inverse perovskite Ti3InC
functional: r²SCAN
bulk modulus B0: 157 GPa